DFT results

## Ta4C3Sb2 (P-3m1)
r2SCAN+rVV10 results
magnetic moment: 0.00 μ_B/atom

## K5CoO2S (P4/mmm)
r2SCAN+rVV10 results
magnetic moment: 0.00 μ_B/atom

## LaFe2Pt3 (P6/mmm)
DFT (r2SCAN) results
magnetic moment: 1.16 μ_B/atom

## ScOs3B2 (P6/mmm)
DFT (r2SCAN) results
magnetic moment: 0.00 μ_B/atom

## ordered Cs0.5K0.5Cl (Fm-3m)
r2SCAN0 results
magnetic moment: 0.00 μ_B/atom

## magnesium hydroxide fluoride (Mg(OH)F) (P21/m)
vdW-DF3-opt2 results
magnetic moment: 0.00 μ_B/atom

## rubidium copper iron fluoride RbCuFeF6 (P1)
r2SCAN+rVV10 results
magnetic moment: 0.00 μ_B/atom

## Tl2VOF5 (Imm2)
r2SCAN+rVV10 results
magnetic moment: 0.00 μ_B/atom

## iron nickel arsenide Fe3NiAs2 (Pm)
DFT (r2SCAN) results
magnetic moment: 0.00 μ_B/atom

## GdCdAlTiO6 (P21)
r2SCAN+U results
magnetic moment: 0.00 μ_B/atom

## phosphorus(III) iodide (PI3) (P63)
optB86b-vdW results
magnetic moment: 0.00 μ_B/atom

## magnesium orthostannate (Mg2SnO4) (Pnma)
DFT (r2SCAN) results
magnetic moment: 0.00 μ_B/atom